compound & space group & system & theory & remark & E$_{surf}$ [J/m^2] \\
\hline
tetragonal SnAg$_{4}$Se$_{5}$(001) slab & #87 & 10.9-Å-thick slab & HSE06 hybrid DFT & doubtful: it includes the strain energy of another functional's geometry & 0.20 \\
tetragonal Al$_{2}$BaS$_{4}$(100) slab & #125 & 3.8-Å-thick slab & r²SCAN+SOC & doubtful: it includes the strain energy of another functional's geometry & 0.30 \\
Sr2HgAsSb & Cmc21 & (100) surface, 4.6 Å film & MACE-MPA-0 (machine-learned potential) & - & 0.59 \\
tetragonal InY$_{2}$La(100) slab & #119 & 7.1-Å-thick slab & HSE06 hybrid DFT & doubtful: it includes the strain energy of another functional's geometry & 0.88 \\
hexagonal GaPdSc(10$\bar{1}$0) slab & #189 & 18.9-Å-thick slab & GGA-PBEsol & - & 1.78 \\
tetragonal BiMgBaF(100) slab & #129 & 11.6-Å-thick slab & PET-MAD-S 1.6 (machine-learned potential) & - & 0.66 \\
orthorhombic AgMo$_{6}$(010) slab & #69 & 11.0-Å-thick slab & PET-OMat-S (machine-learned potential) & - & 2.33 \\
hexagonal YLaO$_{3}$(10$\bar{1}$1) slab & #191 & 12.1-Å-thick slab & GGA-PBEsol & - & 0.75 \\